r2SCAN gives Re at the coincidence interface of Cu(111) with β-Si3N4(0001) (one solute atom per 0.50 nm², matched at 9:1 surface cells, rotated by 0°, Si3N4 strained by -0.3% and -0.3%) (remark: not checked against measurements; an idealized interface, with no sites tried inside the Si3N4; the fracture surfaces are metastable; the conductor would break within itself first; holds only for this coverage, as the guest rebuilds the face; includes a transfer of charge that parted faces wouldn't have) a free-surface segregation energy of a substitutional solute in bulk copper, segregated to the Si3N4 fracture surface (negative if bound) of -0.81 eV.
r2SCAN gives Zr impurity at the fcc Cu Σ9[1-10](111)/(-1-15) asymmetric tilt grain boundary (one solute atom per 1.00 nm²) (remark: not checked against measurements) an E_seg^FS (substitutional site in bulk Cu → most stable site on either fracture surface, negative = bound) of -0.60 eV.
r²SCAN+rVV10 predicts that P at the coincidence interface of Cu(111) with two sheets of graphene (one solute atom per 0.66 nm², matched at 12:13 surface cells, rotated by 16.1°, graphene strained by -1.5% and -1.5%) (remark: not checked against measurements; an idealized interface, with no sites tried inside the graphene) has a free-surface segregation energy from a substitutional site in bulk Cu (negative if bound) (solute on the graphene fracture surface) of 3.42 eV.
r2SCAN gives the W atom at the Cu/Ta2N coincidence interface with Cu(111) parallel to Ta-terminated trigonal Ta2N(0001) (one solute atom per 0.72 nm², matched at 13:9 surface cells, rotated by 13.9°, Ta2N strained by -1.2% and -1.2%) (remark: not checked against measurements; an idealized interface, with no sites tried inside the Ta2N; the conductor would break within itself first) a free-surface segregation energy of a substitutional solute in bulk copper, segregated to the Ta2N fracture surface (negative if bound) of -0.48 eV.
r²SCAN+rVV10 predicts that magnesium at the coherent interface between copper (111) and bilayer hexagonal BN (one solute atom per 0.66 nm², matched at 1:1 surface cells, rotated by 0°, BN strained by 0.7% and 0.7%) (remark: not checked against measurements; an idealized interface, with no sites tried inside the BN; includes a transfer of charge that parted faces wouldn't have) has a free-surface segregation energy of a substitutional solute in bulk copper, segregated to the BN fracture surface (negative if bound) of 1.58 eV.
r2SCAN gives Zr at the coincidence interface of Cu(111) with Ru(0001) (one solute atom per 0.72 nm², matched at 13:12 surface cells, rotated by 16.1°, Ru strained by -2.7% and -2.7%) (remark: not checked against measurements; an idealized interface, with no sites tried inside the Ru; the conductor would break within itself first) a surface segregation energy of the solute at the Ru fracture surface relative to a substitutional site in bulk Cu (negative = favorable) of -1.27 eV.